Computed values

PtPdSi2 in Pm by PET-OMat-S (machine-learned potential) => bulk elastic modulus 159 GPa
Ba4HfZrTi2O12 in Amm2 by PBE+U => calculated minimum direct band gap 2.668 eV